Simulation summary

Cd2STe [Pmc21] (temperature: 300) was studied in DFT-r2SCAN, where its lattice thermal conductivity along the c axis at 300 K (BTE, r2SCAN) equals 3.26 W/m·K.
Within DFT-r2SCAN, Al3O6Ru [C2] (temperature: 300) is found to have a lattice thermal conductivity along the c axis at 300 K (BTE, r2SCAN) of 16.84 W/m·K.
NaTaTe2 [P63/mmc] (temperature: 300) was studied in r²SCAN+rVV10, where its lattice thermal conductivity along the c axis at 300 K (BTE, r2SCAN) equals 2.14 W/m·K.